Simulation summary

When a surface Hf atom (bonded to 6 O, and to N of the adsorbate; 1.5 Å below the adsorbate-free surface's top heavy atom) beside intact adsorbed HNEt2 on hydroxylated monoclinic HfO2(-111), with 2.3 terminal OH and 2.3 bridging OH per nm² (coverage 0.76 per nm²) is calculated with PBEsol ΔSCF on r²SCAN+rVV10 geometries (remark: its lab check passed, but had no case like this; its calibration, in a metal, may not carry over; less sure for a transition metal in a compound), the core-level Hf 4f7/2 binding energy (from the vacuum level of the adsorbate-free surface, calibrated to one measured line) is 21.12 eV.

When a Hf atom (bonded to 4 N, and to O of the surface) of intact adsorbed Hf(NEtMe)4 on am-Al2O3 with a surface OH concentration of 7.2 per nm² (adsorption density 0.45 nm⁻²) is calculated with PBEsol ΔSCF on r²SCAN+rVV10 geometries (remark: its lab check passed, but had no case like this; one small patch, and a learned potential made the glass; the surface is metastable, as it has a lower form; its calibration, in a metal, may not carry over; at best metastable, as a reacted form is lower; less sure for a transition metal in a compound), the core-level Hf 4f7/2 binding energy (from the vacuum level of the adsorbate-free surface, calibrated to one measured line) is 20.56 eV.

When a Hf atom (bonded to 4 O, and to O of the surface) of intact adsorbed Hf(OtBu)4 on Ru(0001) slab with an ordered (2×2) overlayer of O adatoms in threefold hcp positions (¼ monolayer) (adsorption density 0.57 nm⁻²) is calculated with RPBE ΔSCF on r²SCAN+rVV10 geometries (remark: its lab check passed, but had no case like this; its calibration, in a metal, may not carry over; a bond of the surface opens; less sure for a transition metal in a compound), the core-level Hf 4f7/2 binding energy (from the Fermi level, calibrated to one measured line) is 15.64 eV.

We ran r²SCAN ΔSCF on r²SCAN+rVV10 geometries on a Hf atom (bonded to 4 Cl, and to N and O of the surface) of intact adsorbed HfCl4 on α-cristobalite-type SiO2(101) with a surface NH2 concentration of 4.9 × 10¹⁸ m⁻² (adsorption density 0.61 nm⁻²) (remark: its lab check passed, but had no case like this; one of several forms of this termination; the surface is metastable, as it has a lower form; its calibration, in a metal, may not carry over; less sure for a transition metal in a compound) and found that its core-level Hf 4f7/2 binding energy (from the vacuum level of the adsorbate-free surface, calibrated to one measured line) is 21.86 eV.